Calculated properties

Within ωB97X-D3(BJ), the gas-phase ligand exchange Ir(acac)(cod) + TiCl4 → Ir(cod)Cl + Ti(acac)Cl3 (acac: acetylacetonate, cod: 1,5-cyclooctadiene) is found to have a TS entropy at 298 K and 1 bar relative to separated reactants (singlet pathway, step 1 of 2) of -192.6 J/(mol K) and a ZPE(TS) − ΣZPE(separated reactants) for step 1 of 2 on the singlet path of 2.5 kJ/mol.
Within ωB97X-D3(BJ), the homogeneous gas reaction in which Hf(C2H5)Cl3 and Zn(C2H5)2 swap ligands to yield Hf(C2H5)2Cl2 and Zn(C2H5)Cl is found to have a transition-state entropy at 298 K and 1 bar relative to the separated reactants, singlet path of -201.8 J/(mol K) and a ZPE contribution to the activation enthalpy ΔH‡ relative to separated reactants, singlet path of 2.5 kJ/mol.
Within ωB97X-D3(BJ), the gas-phase protolysis Ta(OH)2I3 + H2O → Ta(OH)3I2 + HI is found to have a TS entropy at 298 K and 1 bar relative to separated reactants (singlet pathway, step 2 of 2) of -144.3 J/(mol K) and a ZPE(TS) − ΣZPE(separated reactants) for step 2 of 2 on the singlet path of -8.8 kJ/mol.